* cubic diamond (carbon): rVV10 shear modulus (Hill average) 510.7 GPa, Young's modulus (Hill average) 1094 GPa, elastic constant C11 1039 GPa, elastic constant C12 118.0 GPa, elastic constant C44 547.2 GPa; vs measured: shear modulus 535 GPa (diamond, isotropic average), Young's modulus 1100 GPa (diamond), C11 1076 GPa (diamond, single crystal, 293 K, ultrasonic), C12 126 GPa (diamond), C44 576 GPa (diamond, 300 K)
* ordered GaP0.25As0.375Sb0.375 (No. 156): MACE-MPA-0 (machine-learned potential) shear modulus (Hill average) 29.34 GPa, Young's modulus (Hill average) 75.19 GPa, elastic constant C11 92.58 GPa, elastic constant C12 38.47 GPa, elastic constant C13 31.87 GPa, elastic constant C33 129.3 GPa